Computed values

Q: What does r2SCAN on HSE06 geometries give for the (Y$_{\mathrm{Hf}}$–Y$_{\mathrm{Zr}}$) defect complex in ordered Hf$_{0.5}$Zr$_{0.5}$O$_2$ [Pc] (polar orthorhombic phase, Hf and Zr in alternate (001) planes, charge -1, spin 1/2, about C1 symmetry, nucleus: Hf with 7 O at 2.05 to 2.21 Å, 2.16 Å from the atom with the most spin) (remark: this charge is never the stable one; the isotropic part lacks core polarization)?
A: The Hf-177 isotropic HFCC is -19.4 MHz and the axial part (A∥ − A$_{iso}$)/2 of the ¹⁷⁷Hf hyperfine tensor is 0.57 MHz.

Task: estimate the r2SCAN on HSE06 geometries result for the point defect Ge$_{\mathrm{Hf}}$ in HfO$_4$Si [I4$_1$/amd] (charge +1, spin 1/2, about C1 symmetry, nucleus: Hf with 8 O at 2.06 to 2.37 Å, 2.16 Å from the atom with the most spin) (remark: the isotropic part lacks core polarization).
Answer: Hf-177 isotropic HFCC -15.1 MHz and axial part (A∥ − A$_{iso}$)/2 of the ¹⁷⁷Hf hyperfine tensor 0.41 MHz